Calculated properties

rev-vdW-DF2 run on monoclinic Te4TiW [Cm] finished: volume = 25.8 Å^3/atom
GGA-PBE run on CuAu-ordered AsGa2P, biaxial ε∥ = +1%, (001) plane (remark: doubtful) finished: εs = 15.7
r²SCAN run on hexagonal NbC2 (niobium dicarbide) [P6/mmm] finished: average DOS within approximately ±0.2 eV of the Fermi level = 0.439 states/eV per atom, average Fermi velocity = 8.160 10⁵ m/s
GGA-PBE run on cubic PdSnZr [F-43m], biaxial ε∥ = -1.5%, (111) plane finished: lowest zone-centre optic mode frequency (negative when imaginary) = 170.7 cm^-1